DFT results

formula  system  method  Bader net atomic charge on the reacting V atom, transition state [e]  Bader net atomic charge on the reacting Cl atom, transition state [e]  Bader net atomic charge on the reacting H atom, transition state [e]
hydroxylated α-cristobalite SiO2(101) with 4.9 single silanols per nm²  reaction O-VOCl2* + H → O-VOCl* + HCl (ligand's removal by a hydrogen atom; following O-H* + VOCl3 → O-VOCl2* + HCl; the grafted V is bonded to one O of the surface), 1.63 nm² supercell  r²SCAN+rVV10  2.12  -0.45  0.02